DFT results

CaSnZn in Pnma, No. 62, (0 0 1) facet, 11.9 Å slab / r2SCAN / mean nearest-neighbour (NN) spacing 2.846 Å / film thickness (nucleus to nucleus) 10.99 Å / shortest interatomic contact 2.651 Å
V8Ni in I4/mmm, (100) surface, 4.3 Å film / PBEsol / mean nearest-neighbour (NN) spacing 2.428 Å / film thickness (nucleus to nucleus) 2.638 Å / shortest interatomic contact 2.407 Å
AlCCrTi in P-6m2, No. 187, (11-20) facet, 4.4 Å slab / r2SCAN / mean nearest-neighbour (NN) spacing 2.119 Å / film thickness (nucleus to nucleus) 2.979 Å / shortest interatomic contact 1.898 Å
OSU in P4/nmm, No. 129, (1 0 0) facet, 3.7 Å slab / PBEsol / mean nearest-neighbour (NN) spacing 2.381 Å / film thickness (nucleus to nucleus) 2.802 Å / shortest interatomic contact 2.230 Å
ZrPtPdIn in F-43m, (110) surface, 9.3 Å film / r2SCAN / mean nearest-neighbour (NN) spacing 2.750 Å / film thickness (nucleus to nucleus) 7.250 Å / shortest interatomic contact 2.713 Å
In4Ni3 in C2/m, No. 12, (0 0 1) facet, 14.7 Å slab / r2SCAN / mean nearest-neighbour (NN) spacing 2.563 Å / film thickness (nucleus to nucleus) 12.93 Å / shortest interatomic contact 2.481 Å
LiO3 in Imm2, No. 44, (0 1 0) facet, 7.5 Å slab / r2SCAN / mean nearest-neighbour (NN) spacing 1.500 Å / film thickness (nucleus to nucleus) 6.962 Å / shortest interatomic contact 1.304 Å
ZrNbN in P4/nmm, (100) surface, 8.2 Å film / r2SCAN / mean nearest-neighbour (NN) spacing 2.154 Å / film thickness (nucleus to nucleus) 6.788 Å / shortest interatomic contact 2.028 Å
BiPd4Pt in C2/m, No. 12, (0 1 0) facet, 8.5 Å slab / r2SCAN / mean nearest-neighbour (NN) spacing 2.768 Å / film thickness (nucleus to nucleus) 6.917 Å / shortest interatomic contact 2.759 Å
Hf3Si in Pm-3m, No. 221, (1 1 1) facet, 12.2 Å slab / r2SCAN / mean nearest-neighbour (NN) spacing 2.952 Å / film thickness (nucleus to nucleus) 9.703 Å / shortest interatomic contact 2.907 Å
C3Si4Sn in R3m, No. 160, (11-20) facet, 5.0 Å slab / r2SCAN / mean nearest-neighbour (NN) spacing 1.899 Å / film thickness (nucleus to nucleus) 4.445 Å / shortest interatomic contact 1.613 Å
BiNY2, thin (100)-oriented layer, thickness ≈ 11 Å, indices referred to the ordered cell, Lu substituted for the outermost Y / PBEsol / mean nearest-neighbour (NN) spacing 2.440 Å / distance between the outermost atomic planes 9.295 Å / nearest-neighbour distance from a substitution site to the rest of the slab 2.176 Å
F3Y in P-3c1, No. 165, (0001) facet, 3.5 Å slab / HSE06 / mean nearest-neighbour (NN) spacing 2.264 Å / film thickness (nucleus to nucleus) 2.206 Å / shortest interatomic contact 2.216 Å
CoFeGaRh in F-43m, No. 216, (1 1 0) facet, 8.2 Å slab / r2SCAN / mean nearest-neighbour (NN) spacing 2.487 Å / film thickness (nucleus to nucleus) 6.461 Å / shortest interatomic contact 2.439 Å
AgRb2S4Ta in Fddd, No. 70, (0 1 0) facet, 16.9 Å slab / HSE06 / mean nearest-neighbour (NN) spacing 2.584 Å / film thickness (nucleus to nucleus) 16.15 Å / shortest interatomic contact 2.269 Å
FeGa6Y2 in Fm-3m, No. 225, (1 1 1) facet, 14.8 Å slab / PBEsol / mean nearest-neighbour (NN) spacing 2.538 Å / film thickness (nucleus to nucleus) 12.91 Å / shortest interatomic contact 2.393 Å
ScCu4P2 in R-3m, (11-20) surface, 9.8 Å film / r2SCAN / mean nearest-neighbour (NN) spacing 2.368 Å / film thickness (nucleus to nucleus) 8.156 Å / shortest interatomic contact 2.289 Å
CuGa2Sc in Cmcm, No. 63, (0 1 0) facet, 9.6 Å slab / r2SCAN / mean nearest-neighbour (NN) spacing 2.570 Å / film thickness (nucleus to nucleus) 7.786 Å / shortest interatomic contact 2.510 Å
AuO in I41/a, (110) surface, 4.8 Å film / r2SCAN / mean nearest-neighbour (NN) spacing 2.002 Å / film thickness (nucleus to nucleus) 3.480 Å / shortest interatomic contact 1.953 Å
FeTa5 in P4/mmm, No. 123, (1 0 1) facet, 12.1 Å slab / r2SCAN / mean nearest-neighbour (NN) spacing 2.695 Å / film thickness (nucleus to nucleus) 10.88 Å / shortest interatomic contact 2.496 Å
AlHf4P in I422, No. 97, (1 0 0) facet, 13.1 Å slab / r2SCAN / mean nearest-neighbour (NN) spacing 2.690 Å / film thickness (nucleus to nucleus) 11.53 Å / shortest interatomic contact 2.591 Å
Fe6Co, (11-20) film, about 10 Å thick ({321} on the underlying cubic axes), with Ru for the outermost Fe / PBEsol / mean nearest-neighbour (NN) spacing 2.396 Å / distance between the outermost atomic planes 9.868 Å / nearest-neighbour distance from a substitution site to the rest of the slab 2.436 Å
MAX-phase GaNTi2, (10-10) facet, 12.9 Å slab / r2SCAN / mean nearest-neighbour (NN) spacing 2.220 Å / film thickness (nucleus to nucleus) 11.92 Å / shortest interatomic contact 2.009 Å
Fe2NiSe4 in C2/m, No. 12, (0 0 1) facet, 10.4 Å slab / r2SCAN (remark: doubtful) / mean nearest-neighbour (NN) spacing 2.370 Å / film thickness (nucleus to nucleus) 10.67 Å / shortest interatomic contact 2.250 Å